Crystal & Symmetry & Case & Functional & Electron work function [eV] \\
\hline
ZnEuGe(10-10) & P6_3/mmc, No. 194 & top layer ZnGe, then ZnGe & DFT (r2SCAN) & 4.48 \\